Computed values

With optB88-vdW on rev-vdW-DF2 geometries, we obtain for an ordered monolayer of the carboxylic acid C12H24O2 (R-COOH → RCOO* + ½ H2, R = undecyl) on bare Ag(111) (remark: this kind of calculation missed its lab check) a packing density with the lowest energy per molecule among 3.97, 4.63 and 5.56 of 5.56 molecules/nm².